formula, symmetry, case, method, remark, lowest ω_opt(Γ) (< 0 if imaginary) [1/cm]
ordered W₀.₅Mo₀.₅, Cmmm, uniaxial strain ∥ [001]: +0.8%, AM05, -, 145.3
half-Heusler HfPtSn, -, -, DFT (LDA), -, 157.9
RhCu₃, Cmmm, +1.5% biaxial (001) strain at constant perpendicular cell length, DFT (PBEsol), -, 87.44
HfNbC₂, P-6m2, in the unit cell of TiNbC₂, DFT (PBE), -, 116.2
Pb₃ZrTi₂O₉, Cmm2, -, PET-OMAD-S (machine-learned potential), doubtful: it relaxed to a cell whose proportions differ from the given one's by over 8%, 36.01
LiAuF6, R-3, +0.8% biaxial strain in the (0001) plane, DFT (LDA), -, 171.7
ordered Mg₀.₅Cd₀.₅Te, R3m, biaxially strained by -1% in the (0001) plane, DFT (PBEsol), -, 30.55
FePt2Ni, Pmmm, -, EAM (force field), -, 68.47
cubic Co₃O₄, -, -, DFT (PBE), doubtful, 150.9
ScGaN2, P4/mmm, at 6 GPa, SevenNet-0 (machine-learned potential), -, 147.6
MoTi4V2N7, R3m, -, SevenNet-l3i5 (machine-learned potential), -, -45.10
Al3SbAs2, P3m1, -, DFT (PBE), -, 53.30
ZrSi₂, Fddd, in the unit cell of TaSi₂, DFT (PBE), -, 178.9
NiAg2Hg, C2/m, -, MACE-MPA-0 (machine-learned potential), -, 24.66
NbFeSb, F-43m, +2.25% shear strain between [001] and [110], PET-OMat-S (machine-learned potential), -, 201.8
ordered In₀.₆Sc₀.₄N, R-3m, -, PET-OMAD-S+D3(BJ) (machine-learned potential), -, 83.34
Cd6S4SeTe, P3m1, -, PET-MAD-S 1.6 (machine-learned potential), -, 21.43
wurtzite InSb, P6₃mc, uniaxial strain ∥ [11-20]: +1.2%, DFT (PBE), -, 28.22
InAlAsBi, Pmm2, -, DFT (PBE), -, 46.46
ZrSSe, C2/m, -, GFN1-xTB (tight binding), doubtful: it relaxed to a cell whose proportions differ from the given one's by over 8%, 51.84
Zr₂PdNi, P4/mmm, -, EAM (force field), doubtful: it relaxed to a cell whose proportions differ from the given one's by over 8%, 116.4
GaZr, P-6m2, -, PET-MAD-S 1.6 (machine-learned potential), -, 120.5
tetradymite-type Sb2SeTe2, R-3m, -, MACE-MPA-0+D3(BJ) (machine-learned potential), -, 53.38
InGa₅As₆, P3m1, uniaxial strain ∥ [0001]: -2%, GFN1-xTB (tight binding), -, 19.76